First-principles data

r2SCAN on r2SCAN+rVV10 geometries run on surface-hydroxylated m-HfO2(001) (7.6 OH_br/nm²), Hf atom (in Cl2HHfO; bonded to O and 2 Cl, and to 3 O of the surface) of the adsorbed product of the step O-HfCl3* + H2O → O-HfCl2(OH)* + HCl (earlier: HfCl4 binds at O-H and loses Cl as HCl), surface coverage 0.95 nm⁻² (remark: the product may have lower forms) finished: atoms-in-molecules (AIM) charge on Hf in the ground state = 2.58 e, Bader charge of Hf with the core hole (hole charge included) = 2.68 e, Bader electrons gained by the adsorbate upon core-hole creation (overestimates the charge transfer) = 0.42
RPBE//r2SCAN+rVV10 run on alpha-AlF3 (01-12) slab with one surplus AlF3 formula unit on the surface, reaction Al(OH)* + F* + H2O(g) → Al(OH)2* + HF(g) at the added Al atom (originally bonded to 5 F), A = 1.92 nm² per surface cell (remark: not checked against measurements) finished: ligand uptake energy (negative = exothermic) = 0.19 eV
B3LYP-D4/C-PCM run on third transition state in the aqueous cleavage of the Si-N bond of Si(NH2)3-N(SiH3)2 (a cluster model of silicon nitride) by water (helped by acetic acid), 3 further explicit waters, etchant at 1 mol/L, associative path; at this point: H transfer finished: Si–N distance to the leaving group = 1.947 Å, magnitude of the imaginary frequency ν‡ = 1055 1/cm
LAK on r2SCAN geometries run on a-InZnO (In:Zn = 1:2), Zn atom (bonded to 5 O; to 4 O without the defect; 3.15 Å from the defect) at an O vacancy (charge +2; the missing O was bonded to 1 In and 3 Zn; nearest metals Zn at 2.0 Å, Zn at 2.1 Å, Zn at 2.5 Å, In at 2.8 Å and In at 2.9 Å) (remark: such values missed their lab check; a learned potential made the glass; includes a lasting rearrangement of the glass) finished: ⁶⁷Zn C_Q = 14.9 MHz
PBEsol ΔSCF on r2SCAN+rVV10 geometries run on α-cristobalite SiO2(101) with 4.9 Q³ silanols/nm², Cl atom (bonded to Ta; Cl-Ta 2.25 Å) of intact adsorbed TaCl5, surface coverage 0.61 nm⁻² (remark: not checked against measurements) finished: Cl 2p3/2 core-level shift vs. the mean of the 5 Cl atoms bonded to Ta in gas-phase TaCl5 = -0.70 eV
harmonic transition-state theory on rev-vdW-DF2 run on decomposition of *CHC to *CH and *C on N-modified Ir(111) (N adatom coverage 5.8 nm⁻²), lateral cell area: 1.03 nm² (remark: this method missed its lab check on clean surfaces' barriers; the layer rearranges into a higher form than its reference, and a lower one may exist) finished: log10 of the forward rate constant in s⁻¹ at 200 °C = -0.9, log10 of the forward rate constant in s⁻¹ at 300 °C = 1.5, log10 of the forward rate constant in s⁻¹ at 400 °C = 3.1
r2SCAN+rVV10 run on pristine Ru(0001), band of the C-H stretch of CH3 bonded to Ru and Si (the lower in wavenumber of 2 such; 2 modes per cell) at the reacting site after the step SiHMe3 → SiMe3* + H*, A_cell = 1.0 nm² (remark: not checked against measurements; the product may have lower forms) finished: infrared intensity per cell for polarization perpendicular to the surface = 1.5 km/mol
r2SCAN+rVV10 run on surface-hydroxylated α-Al2O3(0001) with bridge-bonded OH at an areal density of 15.3 nm⁻², band of the bend of CH bonded to two C and Ru (mixed with the C-C stretch of CH bonded to two C and Ru; the 3rd highest in wavenumber of 5 such; 2 modes per cell) at the reacting site after the step O-H* + RuCp2 → O-Ru(C5H5)* + CpH, A_cell = 1.4 nm² (remark: such values missed their lab check in r2SCAN+rVV10; the product may have lower forms) finished: ω_harm (intensity-weighted mean) = 997 1/cm, harmonic frequency with H replaced by D = 770 1/cm
HSE06 on r2SCAN geometries run on a-In–Ga–Zn–O with cation ratio In:Ga:Zn = 3:1:1, O atom (bonded to 3 In and 1 Zn; to 2 In and 1 Zn without the defect; 3.74 Å from the defect) at interstitial H (charge +1; as a hydroxyl; nearest metals Zn at 2.3 Å, Zn at 2.5 Å, In at 2.6 Å, In at 2.8 Å and In at 2.8 Å) (remark: such values missed their lab check; a learned potential made the glass; includes a lasting rearrangement of the glass) finished: C_Q(¹⁷O) = 4.04 MHz
r2SCAN-D4/SMD//B3LYP-D4 run on acid hydrolysis of the Si–Si bond in the silicon cluster model SiF3-SiH3 by H3O⁺ in aqueous solution, associative pathway, 3 additional explicit waters, etchant concentration 1 mol/L (remark: this method missed its lab check; the change with temperature is unreliable; probably too high, as the hydronium must stay beside the bond) finished: log10 of the Eyring rate constant per bond (s⁻¹) at 80 °C and 1 M etchant = -12.2, log10 of the Eyring rate constant per bond (s⁻¹) at 160 °C and 1 M etchant = -9.5
r2SCAN+rVV10//rev-vdW-DF2 run on SiH3Cl* → SiH3* + Cl* on F-precovered, Si-terminated NbSi2(10-12) (16.3 F/nm²), lateral cell area: 1.53 nm² (remark: the same calculation in rev-vdW-DF2 missed its lab check on clean surfaces' barriers; the layer has a lower arrangement that the search missed; the barrier may be too high, as the path starts above the reactants' lowest state; the saddle has no imaginary mode on a rigid slab; the surface itself rearranges; the layer rearranges into a higher form than its reference, and a lower one may exist; may include a further rebuilding of the surface; it binds differently on the clean surface) finished: TS energy shift, covered minus clean surface, gas-referenced = 3.95 eV
rev-vdW-DF2 run on bare Pt(111), ordered monolayer of the carboxylic acid C13H10O2 (R-COOH → RCOO* + ½ H2, R = biphenyl-4-yl), 5 molecules per nm², 2 per cell finished: mean count of surface attachment bonds = 2 per molecule, average length of the bonds between the molecule's oxygen and surface platinum = 2.12 Å
r2SCAN ΔSCF on HSE06 geometries run on GeO2/Ge(001), O atom (bonded to 1 Ge at 1.65 Å; 0.0 Å from the defect's centre; 5.1 Å into the amorphous GeO2 from the interface) at an O dangling bond (backed by one Ge) (charge -1; 5.1 Å into the amorphous GeO2 from the interface) in a stack (remark: atoms' shifts narrowly missed their lab check; one small model of the interface) finished: O 1s chemical shift relative to the same atom in the absence of the defect = -4.40 eV
detailed balance with unit sticking on r2SCAN+rVV10//rev-vdW-DF2 run on SiF4 adsorbed on the Si-terminated HfSi(210) surface (b < c < a) (remark: the same calculation in rev-vdW-DF2 missed its lab check on binding energies) finished: common logarithm of the desorption rate coefficient k_des in s⁻¹ at 200 °C = 10.4, common logarithm of the desorption rate coefficient k_des in s⁻¹ at 300 °C = 11.2, common logarithm of the desorption rate coefficient k_des in s⁻¹ at 400 °C = 11.6
DFT (r2SCAN) run on PbZrO3 [Pbam], As on O's site, on the 4e site with 2 Zr + 2 Pb neighbours at a mean 2.33 Å (remark: this charge state isn't settled) finished: local magnetic moment on the As atom in charge state +4, within its PAW sphere = 0.25 Bohr magnetons
transition-state theory on ωB97M-V//r2SCAN+rVV10 run on hydroxylated beta-Ga2O3 (010) surface with 5.8 terminal and 5.8 bridging OH groups per square nanometre, reaction O-H* + AlCl3 → O-AlCl2* + HCl (first ligand exchange), lateral cell area of 1.37 nm² (remark: r2SCAN+rVV10 missed its lab check on barriers; a lower path may exist; the products lie above the transition state; the saddle may be that of another motion) finished: log10 of the rate constant in s⁻¹ from an intermediate at 100 °C = -0.3, log10 of the rate constant in s⁻¹ from an intermediate at 200 °C = 2.7, log10 of the rate constant in s⁻¹ from an intermediate at 300 °C = 4.7, log10 of the rate constant in s⁻¹ from an intermediate at 400 °C = 6.1
r2SCAN on HSE06 geometries run on rutile TiO2 [P4_2/mnm], Co on the Ti site (Co_Ti), charge state 0, total spin 1/2, approximate point group C1 (remark: a lower, rearranged state exists) finished: total spin population on the Co atoms = 0.83 electrons, total spin population on the O atoms = 0.20 electrons, total spin population on the Ti atoms = -0.03 electrons
transition-state theory on RPBE with rev-vdW-DF2's prefactor run on one Ga adatom on pristine θ-TaN(0001) with Ta termination (remark: the same calculation in r2SCAN+rVV10 missed its lab check on barriers) finished: jump rate per path along the easiest diffusion direction at 25 °C = 1.9e+09 s⁻¹, jump rate per path along the easiest diffusion direction at 100 °C = 8.1e+09 s⁻¹, jump rate per path along the easiest diffusion direction at 250 °C = 4.4e+10 s⁻¹, jump rate per path along the easiest diffusion direction at 400 °C = 1.1e+11 s⁻¹
HSE06 ΔSCF on r2SCAN+rVV10 geometries run on β-Si3N4(0001) with 6.0 NH2 and 6.0 NH per nm², C atom (in a molecule with no bond to the surface; bonded to 2 C and Si) of intact adsorbed SiPh(OMe)3, coverage 0.67 per nm² (remark: its lab check passed, but had no case like this; less sure, as electrons probably drifted into a level that the hole pulls down) finished: C 1s binding energy (referenced to the vacuum level of the adsorbate-free surface, calibrated to one measured line) = 288.98 eV
HSE06 ΔSCF on r2SCAN+rVV10 geometries run on clean Ge(100)-p(2×2) surface with asymmetric dimers, surface Ge atom (bonded to 3 Ge, and to O of the adsorbate; 0.6 Å below the adsorbate-free surface's top heavy atom; one of 2 alike) beside intact adsorbed O2, surface coverage 0.78 nm⁻² (remark: a 3p hole stands in for the 3d one; at best metastable, as a reacted form is lower) finished: Ge 3d5/2 binding energy (referenced to the vacuum level of the adsorbate-free surface, calibrated to one measured line) = 33.94 eV, Ge 3d5/2 CLS relative to the substrate component = 0.11 eV
HISS run on oxygen vacancy near the a-ZrO2/a-Al2O3 interface, z = 1.9 Å into a-Al2O3 (z = 0 at interface 1), bonding neighbors: 3 Al, E_F = 0 at the a-ZrO2 VBM, O2 molecules as chemical potential reference (remark: one site in one model; includes a wider rearrangement of the stack; not converged with the cell's size; not checked against measurements) finished: E^f (q = 0) = 6.79 eV
binary-encounter-Bethe (BEB) theory on G0W0 levels//ωB97X-D3(BJ) run on gaseous Si(OMe)3(Me-amd), name: (N,N'-dimethylacetamidinato)trimethoxysilane (remark: not checked against measurements) finished: electron-impact ionisation rate coefficient for Maxwellian electrons at kT = 2 eV = 7.9e-16 m³/s, electron-impact ionisation rate coefficient for Maxwellian electrons at kT = 3 eV = 6.2e-15 m³/s, electron-impact ionisation rate coefficient for Maxwellian electrons at kT = 5 eV = 4e-14 m³/s, electron-impact ionisation rate coefficient for Maxwellian electrons at kT = 10 eV = 2.2e-13 m³/s
DFT (r2SCAN) run on a-GaZnO (Ga:Zn = 1:5), O atom (bonded to 2 Ga and 2 Zn; 3.90 Å from the defect) at interstitial H (charge +1; as a hydroxyl; nearest metals Zn at 2.5 Å, Ga at 2.5 Å, Zn at 2.5 Å, Zn at 2.6 Å and Zn at 2.7 Å) (remark: not checked against measurements; a learned potential made the glass; without the cell's charged background, about 0.2 eV higher per unit of positive charge; with the core hole its sign may differ) finished: initial-state O 1s core-level binding energy shift relative to the O average in the defect-free film = 0.94 eV, O 1s binding energy shift in the initial-state approximation, relative to the same atom without the defect = 0.03 eV
RPBE at r2SCAN's lattice run on wurtzite AlN [P63mc], S on N's site next to interstitial N, charge 0, Cs symmetry finished: bond length r(S–N) at the defect centre (72-site cell, one-point Brillouin-zone sampling) = 1.698 Å
LAK on r2SCAN geometries run on a-In–Ga–Zn–O with cation ratio In:Ga:Zn = 1:1:4, O atom (bonded to 2 In and 2 Zn; 3.60 Å from the defect) at interstitial H (charge -1; as H on metal; nearest metals Zn at 1.9 Å, In at 1.9 Å, Zn at 2.2 Å, Zn at 2.5 Å and Zn at 3.2 Å) (remark: such values missed their lab check; a learned potential made the glass; usually not the lowest form at this charge; includes a lasting rearrangement of the glass) finished: C_Q(¹⁷O) = -3.15 MHz
r2SCAN+rVV10 run on amorphous GeS2, reaction S-S + HCl → S-Cl + H-S of one molecule with one S-S bond, at one 2.06 Å bond picked for a low product, with the attacked S bonded to 1 S and 1 Ge, and the leaving S to 1 S and 1 Ge at an angle of 114° to the bond, at the transition state (remark: a learned potential made the glass) finished: QTAIM charge of the attacked S center = -0.08 e, Bader charge q(S) of the leaving atom = -0.02 e, net Bader charge on the reacting molecule's Cl = -0.62 e, q_Bader(transferred H) = 0.12 e
DFT (r2SCAN) run on a-In–Ga–Zn–O with cation ratio In:Ga:Zn = 2:1:3, O atom (bonded to 2 In and 2 Zn; 3.25 Å from the defect) at an O vacancy (charge +2; the missing O was bonded to 1 In, 1 Ga and 2 Zn; nearest metals Zn at 2.2 Å, Ga at 2.3 Å, Zn at 2.4 Å, In at 2.6 Å and Zn at 3.4 Å) (remark: such values missed their lab check; a learned potential made the glass) finished: C_Q(¹⁷O) = -2.42 MHz, EFG asymmetry parameter η = 0.79
r2SCAN on r2SCAN+rVV10 geometries run on hydroxylated (0001) slab of wurtzite ZnO (bridging OH: 5.6 nm⁻²), C atom (in C4H13N2Si; bonded to 3 H and N; one of 4 alike) of the adsorbed product of the step O-H* + SiH(NMe2)3 → O-SiH(NMe2)2* + HNMe2, surface coverage 0.92 nm⁻² (remark: the slab has an unscreened polarization field; the product may have lower forms) finished: atoms-in-molecules (AIM) charge on C in the ground state = 0.33 e, Bader charge of C with the core hole (hole charge included) = -0.77 e, Bader electrons gained by the adsorbate upon core-hole creation (overestimates the charge transfer) = 0.11, peak-to-peak variation of the initial-state carbon 1s shift among like atoms = 0.10 eV
CCSD(T)//ωB97X-D3(BJ) run on Zr(OH)F3 + H2O → Zr(OH)2F2 + HF (gas-phase protonolysis) (remark: the same calculation in ωB97M-V missed its lab check on transition metals' reaction enthalpies) finished: enthalpy of reaction at 298 K = 42.5 kJ/mol
one-shot HSE06 on r2SCAN+rVV10 orbitals and geometries run on m-HfO2 (-111) slab in vacuum (P21/c, 6 cation layers), H2O coverage of 2 per face, 2 Gd in place of Hf and 1 missing O per 44 Å² cell, dopants in the second cation plane from the surface (remark: not checked against measurements) finished: dopant solution energy (bixbyite Gd2O3 consumed, monoclinic HfO2 formed) = 0.528 eV per Gd
DD-RSH-CAM run on rutile GeO2 [P4_2/mnm], Ca on the Ge site (Ca_Ge) finished: distance between Ca and its nearest neighbor O in the 0 charge state = 2.11 Å, Ca displacement from the ideal lattice site, charge state 0 = 0.00 Å, distance between Ca and its nearest neighbor O in the -1 charge state = 2.10 Å, Ca displacement from the ideal lattice site, charge state -1 = 0.09 Å, distance between Ca and its nearest neighbor O in the -2 charge state = 2.13 Å, Ca displacement from the ideal lattice site, charge state -2 = 0.00 Å
harmonic transition-state theory on r2SCAN+rVV10//rev-vdW-DF2 run on MoOCl4* dissociation to MoCl4* + O* on Al/Mo(110) with 14.3 Al atoms/nm², lateral cell area: 1.12 nm² (remark: the same calculation in rev-vdW-DF2 missed its lab check on clean surfaces' barriers; it may split as it lands; the saddle has no imaginary mode on a rigid slab; may be too fast, as any rise to the separated fragments isn't counted) finished: log10 of the forward rate constant in s⁻¹ at 200 °C = 6.3, log10 of the forward rate constant in s⁻¹ at 300 °C = 7.4, log10 of the forward rate constant in s⁻¹ at 400 °C = 8.2